DFT results

crystal	symmetry	case	functional	remark	result
amorphous In-Ga oxide (In:Ga = 3:1)	-	O atom (bonded to 3 In and 1 Ga; 2.82 Å from the defect) at interstitial H (charge -1; as a hydroxyl; nearest metals In at 2.5 Å, In at 2.5 Å, In at 2.8 Å, In at 3.0 Å and In at 3.1 Å)	LAK on r2SCAN geometries	such values missed their lab check; a learned potential made the glass; it may ionize in a larger cell; metals trap two of the electrons, and in HSE06 such forms are almost never as stable as charge +1; includes a lasting rearrangement of the glass	electric quadrupole coupling constant C_Q of the O-17 nucleus -2.60 MHz
[CeF3(H2O)3] = [CeF3(OH)(H2O)2]⁻ + H⁺ in aqueous solution	-	-	r2SCAN-D4/SMD//B3LYP-D4 with 12 explicit outer waters	the same calculation in ωB97M-V/SMD missed its lab check; the method's mean absolute error on like measurements is 2.6 log units; Ce's f orbital was held fixed, which can move it by several kJ/mol	acid dissociation constant (pKa) at 25 °C 11.1
Ti-O bond breaking by HCl(aq) in TiO2 modeled as a TiF3-OTi(OH)3 cluster	-	1 M pre-complexed etchant, +3 explicit H2O, new metal-ligand bond forms first	PBE0-D3(BJ)/SMD//B3LYP-D4	this method missed its lab check; the metal has fewer neighbors than in many solids, so may react far more easily than its film; the metal may hold too few waters; ωB97M-V's barriers on metals are below measured ones; forms with a further bridge, which can be much lower, were left out	Gibbs free energy barrier at 25 °C (largest rise from the reactants or any preceding minimum) 55.2 kJ mol⁻¹; log10 k (Eyring, per bond, k in s⁻¹, 25 °C, 1 M preassociated etchant) 3.1
cubic Rh (rhodium metal)	Fm-3m	argon diffusing interstitially	r2SCAN+rVV10 on rescaled r2SCAN geometries	not checked against measurements; the small cell strains the interstitial, raising its energy; the small cell strains the saddle, raising its energy	migration barrier for 3D diffusion without ZPE correction 0.65 eV; energy barrier to diffusion in 3D with zero-point vibrational energy from r2SCAN 0.63 eV
O interstitial in amorphous In-Ga-Zn-O (In:Ga:Zn = 10:1:1)	-	site whose q = 0 relaxed structure is a peroxide, cation distances 2.10 Å (Zn) and 2.28 Å (In) for one O, 2.18, 2.19 and 2.37 Å (all In) for the other	HISS	a learned potential made the glass; not checked against measurements, and a related check on crystals missed; a single hole may be bound too weakly; one site in one model; includes a lasting rearrangement of the glass	effective correlation energy U -1.01 eV
isolated neutral Cr–Sb diatomic system	-	lowest potential curve found, separated-atom asymptote set to zero	scalar-relativistic PBE0	not checked against measurements	interaction energy at a separation of 2.2 Å -0.816 eV; interaction energy at a separation of 2.4 Å -1.442 eV
monoclinic hafnia	P21/c	Ti_Hf-Vac_O pair, +2 charge state, on the oxygen site with 3 hafnium neighbors between 2.04 and 2.14 Å	DFT (r2SCAN)	-	Q_Hf (Bader, single atom at r = 4.4 Å from the defect centre) 2.65 e; Q_O (Bader, single atom at r = 5.2 Å from the defect centre) -1.33 e
gaseous TaCl4(dmp)	-	name: tetrachloro(3-dimethylaminopropyl)tantalum	ωB97M-V//ωB97X-D3(BJ)	not checked against measurements	vertical IP 9.45 eV; EA_vert 1.76 eV; EA_adiab 2.08 eV; vertical electron detachment energy of the anion 2.33 eV
amorphous InGaZnO_x (In/Ga/Zn molar ratio 3/1/2)	-	O atom (bonded to 3 In and 1 Zn at 2.06 to 2.24 Å), defect-free, melt-quenched sample 1	DFT (r2SCAN)	such values missed their lab check; a learned potential made the glass; the sign means little, as η is near 1	electric quadrupole coupling constant C_Q of the O-17 nucleus 1.26 MHz; quadrupole asymmetry parameter η 0.96
amorphous Si3N4 with 4.3 NH2 and 4.3 NH per nm²	-	reaction N-H* + SiMe2(nOct)(NMe2) → N-SiMe2(nOct)* + HNMe2 (SiMe2(nOct)(NMe2) = (dimethylamino)dimethyl(octyl)silane), 2.33 nm² cell, gas at 10 Pa	transition-state theory on HSE06-D3(BJ)//r2SCAN+rVV10	not checked against measurements; its edge-sharing tetrahedra may be unusually reactive; one patch of a glass that a learned potential made; the slab has a lower form	Arrhenius activation energy of the gaseous product's desorption step, 250 °C 0.45 eV; log10 of the desorption rate constant of the gaseous product in s⁻¹ at 250 °C 12.6
pristine am-InGaZnO4 surface	-	I atom (bonded to Si, and to Ga of the surface) of intact adsorbed SiH2I2, 0.86 nm⁻² coverage	r2SCAN ΔSCF on r2SCAN+rVV10 geometries	its lab check passed, but had no case like this; one small patch, and a learned potential made the glass; at best metastable, as a reacted form is lower	iodine 3d5/2 ionisation energy referred to the adsorbate-free surface's vacuum level after calibration against a single measured line 625.52 eV
tetragonal (P42/nmc) ZrO2:Mn with Mn at a cation-site fraction of 6.25% and compensating V_O at an O-site fraction of 3.12%	-	fully relaxed Zr30Mn2O62 supercell, one special quasi-random structure	DFT (PBEsol)	not checked against measurements	calculated band-gap energy (counting any defect levels) 1.71 eV
α-cristobalite SiO2(101) with 4.9 single silanols per nm²	-	band of the Mo-O stretch of OH bonded to Mo (mixed with the motion of the slab's own bonds; one mode per cell) at the reacting site after the step O-MoCl4* + H2O → O-MoCl3(OH)* + HCl (earlier: MoCl5 binds at O-H and loses Cl as HCl), 1.6 nm² cell	r2SCAN+rVV10	the product may have lower forms; less sure, as it couples to atoms that were held	fraction of the band's vibrational character from the assigned motion 56 %
cubic Ir (iridium)	Fm-3m	Ir-site Si impurity at the 60° dislocation (b = 1/2⟨110⟩), b = 1/2⟨110⟩, ξ ∥ ⟨110⟩, (111) glide plane, defect repeated periodically every 8.1 Å along the line	r2SCAN on PBEsol geometries	this method missed its lab check in other metals	defect–dislocation binding energy, positive for attraction 0.81 eV
defect complex V_O + 2 F near the heterointerface of an amorphous HfO2 film on amorphous In3GaZn2O8	-	2.9 Å from interface 1 on the amorphous In3GaZn2O8 side	HISS	one site in one model; shallow levels aren't counted	stable charge state q for any EF in the a-In3GaZn2O8 gap 0.00 e
aqueous cleavage of the Si-O bond of SiF3-OAs(OH)2 (a cluster model of arsenic-doped oxide) by water	-	associative pathway in pure water, 3 extra explicit H2O	PBE0-D3(BJ)/SMD//B3LYP-D4	this method missed its lab check	relative Gibbs energy of the post-reaction complex (25 °C, separated reactants as zero) 3.2 kJ mol⁻¹